Computed values

Within RPBE ΔSCF on r2SCAN+rVV10 geometries, a surface Mo atom (bonded to 10 Mo, and to 2 F of the adsorbate; level with the adsorbate-free surface's top heavy atom; one of 4 alike) beside reacted SF6 (split into S (on Mo) and 6 × F (on Mo)) on clean Mo(110) (θ = 0.89 nm⁻²) (remark: its lab check passed, but had no case like this; other products may be lower) is found to have a Mo 3d5/2 core-level binding energy relative to E_F (calibrated against one experimental peak) of 227.96 eV and a ΔBE(Mo 3d5/2) vs. the substrate peak of 0.07 eV.